1. VPd2 (space group C2/m): PBEsol+DMFT calculated electronic band gap 0.00 eV
2. Cs₃AuO (space group P6₃/mmc, #194): GW (G0W0@PBEsol) calculated electronic band gap 2.32 eV
3. NiCu2Si (space group I-4m2): DFT (LDA) calculated electronic band gap 0.00 eV
4. Sc2Ni6B (space group Fm-3m): PBEsol+DMFT calculated electronic band gap 0.00 eV
5. HfSnPtS₂Se₄ (space group Cm, #8): M11 calculated electronic band gap 5.73 eV
6. AuGaSe₂ (space group Pna2₁, #33): DFT (PBEsol) calculated electronic band gap 1.06 eV
7. Ag₅F₄Br (space group I4/m, #87), (100) facet, 11.7-Å-thick slab: HSEsol calculated electronic band gap 1.74 eV
8. Cs₂VOF₅ (space group I4mm, #107), (100) facet, 12.4-Å-thick slab: N12-SX calculated electronic band gap 4.57 eV